First-principles data

YScMg4 in F-43m by r2SCAN => principal EFG component Vzz at the Y site 0.00 ×10²¹ V/m², principal EFG component Vzz at the Sc site 0.00 ×10²¹ V/m², principal EFG component Vzz at the Mg site 0.44 ×10²¹ V/m², electric field gradient asymmetry η at the magnesium nucleus 0.00, absolute value of the nuclear quadrupole coupling constant of magnesium 2.14 MHz, maximum magnesium nuclear quadrupole resonance (NQR) frequency 0.641 MHz
YPd2Au8 in C2/m by r2SCAN => principal EFG component Vzz at the Y site 1.24 ×10²¹ V/m², electric field gradient asymmetry η at the yttrium nucleus 0.57, principal EFG component Vzz at the Pd site 0.64 ×10²¹ V/m², electric field gradient asymmetry η at the palladium nucleus 0.62, absolute value of the nuclear quadrupole coupling constant of palladium 10.2 MHz, maximum palladium nuclear quadrupole resonance (NQR) frequency 2.86 MHz